Q: What does PBEsol give for a Li_{i}^{0} center in orthorhombic ordered SnS1.5Se0.5 [Imm2, No. 44] (24-atom cell, μi = μi(pure element))?
A: The formation energy is -1.84 eV.

Task: estimate the MACE-MPA-0 (machine-learned potential) result for a neutral W vacancy in TaWS4 [P-6m2] (24-atom cell, from the pure elements) (remark: doubtful: it includes the strain energy of another functional's geometry).
Answer: formation energy 4.12 eV

Task: estimate the PBE result for a V_{Ca}^{0} center in rhombohedral CaS [R-3m, No. 166] (in-plane strain: +1.2% biaxial, plane: (111), cell size: 32 atoms, μ_Ca at the Ca-rich limit).
Answer: formation energy 7.24 eV

Task: estimate the SevenNet-0+D3(BJ) (machine-learned potential) result for a V_{Hf}^{0} center in orthorhombic BaSrHf2O6 [Cmmm, No. 65] (30-atom cell, μi = μi(pure element)).
Answer: formation energy 16.84 eV